- CsMg$_{4}$Sb$_{3}$ (space group No. 123): DFT-HSE06 computed bandgap 1.4 eV
- InGaAlP$_{3}$ (space group No. 36): PBE0 computed bandgap 2.8 eV